Compound; Case; Theory; Remark; Intensity-weighted average harmonic wavenumber [cm⁻¹]
α-cristobalite SiO2(101) surface with 4.9 single silanol groups per nm²; "band of the rock of CH3 bonded to Si (mixed with the antisymmetric Si-C stretch of CH3 bonded to Si; the 3rd highest in wavenumber of 3 such; 2 modes per cell) at the reacting site before the step O-SiMe3* + HfCl4 → O-HfCl3* + SiMe3Cl (earlier: SiMe3(NMe2) binds at O-H and loses NMe2 as HNMe2), simulation cell of 1.6 nm²"; DFT-PBEsol; "such values missed their lab check in r2SCAN+rVV10; less sure, as it couples to atoms that were held"; 641